Calculated properties

hybrid DFT (HSE06) gives V2CoIrGe2 (space group Pm) a computed smallest direct band-gap energy E_g,dir of 1.36 eV, a bandgap calculated with spin–orbit coupling (SOC) of 1.31 eV and a computed SOC-corrected minimum direct gap of 1.31 eV. DFT (r2SCAN) gives Ca2MgTcO6 (space group P21/c) a maximum ρλ over the transport axes of 234 ×10⁻¹⁶ Ω m² and a degree of transport spin polarisation of 100 %. r²SCAN+rVV10 gives MgCd2Te3 (space group Cc) a mean Bader charge on magnesium atoms of 1.60 e, a mean Bader charge on cadmium atoms of 0.61 e and a mean Bader charge on tellurium atoms of -0.94 e. DFT (r2SCAN) predicts that Sc8C3OSe3 (space group R-3m) has an orbital-resolved DOS at E_F for Sc 3d (eV⁻¹ per Sc atom) of 0.65, an orbital-resolved DOS at E_F for C 2p (eV⁻¹ per C atom) of 0.056, an orbital-resolved DOS at E_F for O 2p (eV⁻¹ per O atom) of 0.014 and an orbital-resolved DOS at E_F for Se 4p (eV⁻¹ per Se atom) of 0.055. DFT (r2SCAN) gives the 193Ir nuclear gamma resonance (NGR) spectrum of V2RuIr (space group Amm2) a δ_IS (Ir, rel. to Ir metal) of 1.55 mm/s. hybrid DFT (HSE06) predicts that Cs2TcI2Br4 (space group I4/mmm) has a computed bandgap energy of 2.30 eV. r²SCAN+U gives Ba3CrSn2O9 (space group C2/m) a tin 5p occupation number per atom of 0.9, a centre of gravity of the occupied Sn 5p states with respect to the top of the valence band of -4.32 eV, an oxygen 2p occupation number per atom of 5.2 and a centre of gravity of the occupied O 2p states with respect to the top of the valence band of -2.14 eV. DFT (r2SCAN) predicts that LaY5Al6 (space group Immm) has a width of the photon-energy range with hyperbolic dispersion of 0.00 eV and an interband ε_2 averaged over 800–2500 nm of 24. r²SCAN+rVV10 predicts that K3Cu2NpCl9 (space group C2/m) has a closest Cu–Cl contact distance of 2.37 Å, a closest Np–Cl contact distance of 2.65 Å and a closest K–Cl contact distance of 3.25 Å. r²SCAN+rVV10 predicts that CdSnAsP (space group Cc) has an average QTAIM atomic volume of Cd of 22.5 Å^3, an average QTAIM atomic volume of Sn of 23.7 Å^3, an average QTAIM atomic volume of As of 31.2 Å^3 and an average QTAIM atomic volume of P of 28.8 Å^3. GW (G0W0 from r²SCAN) gives SrW2O6 (space group C2/m) a computed smallest direct band-gap energy E_g,dir of 1.74 eV, an energy separation between the spin-up and spin-down valence band maxima of 3.61 eV, an abs(E_CBM↑ − E_CBM↓) of 0.16 eV, a quasiparticle residue at the top of the valence band of 0.72 and a Z(CBM) of 0.73. DFT (r2SCAN) predicts that V2N (space group Pbcn) has an absorption cross section per unit volume of a small sphere in water from 400 to 700 nm of 12 μm²/μm³ and an absorption cross section per unit volume of a small sphere in water from 700 to 1350 nm of 4.0 μm²/μm³.